Calculated properties

gaseous RuHCl2 / PBE0-D3(BJ) / relative energy of the broken-symmetry doublet (quartet = 0) 57.3 kJ/mol